DFT results

Task: estimate the hybrid DFT (HSE06) result for TaAuAl(001) [P4/nmm] (film thickness 8.7 Å) (remark: doubtful).
Answer: electron work function 4.4 eV

Q: What does hybrid DFT (HSE06) give for Sc4RhAu2Ag(10-10) [R-3m] (film thickness 6.8 Å)?
A: The electron work function is 3.4 eV.

Q: What does optB88-vdW give for the (100) surface of IrAgGe2 [Pmn21] (7.4 Å film)?
A: The electron work function is 4.3 eV.

Task: estimate the DFT (r2SCAN) result for Ta3WRu2(001) [Imma] (film thickness 20.1 Å).
Answer: electron work function 4.8 eV

Q: What does DFT (PBEsol) give for ScZr5Ru4(110) [P4/mmm] (film thickness 9.2 Å)?
A: The electron work function is 4.0 eV.

Task: estimate the r²SCAN+rVV10 result for Ge substituting for Co in a sheet of CoAlCl6 (1 in 4).
Answer: electron work function 7.1 eV

Task: estimate the SG4 result for Sc6SeS5(010) [C2/m] (film thickness 16.5 Å).
Answer: electron work function 2.8 eV

Task: estimate the HISS result for YNb2B6(10-10) [P6/mmm] (film thickness 4.7 Å).
Answer: electron work function 4.9 eV

Task: estimate the hybrid DFT (HSE06) result for Zr3NbAl2C2(11-20) [P3m1] (film thickness 8.1 Å).
Answer: electron work function 2.9 eV

Q: What does N12 give for Mg2Zn2Al(100) [P4/mbm] (film thickness 6.6 Å)?
A: The electron work function is 3.5 eV.

Task: estimate the vdW-DF-cx result for the (010) surface of TiCoAs [Pnma] (7.3 Å film).
Answer: electron work function 4.4 eV

Q: What does BEEF-vdW give for SrN(001) [C2/m] (film thickness 6.6 Å)?
A: The electron work function is 2.2 eV.